DFT results

At the r2SCAN+rVV10 level, perovskite CaTiO3 with 4 Sr for Ca and 4 Zr for Ti in 8 formula units (one quasi-random cell, stress-free) (remark: not checked against measurements; the perovskite cell's tilts and polarity may come from its cation order) shows a formation energy relative to 0.5 perovskite CaTiO3 + 0.5 perovskite SrZrO3 of 127.7 meV per formula unit.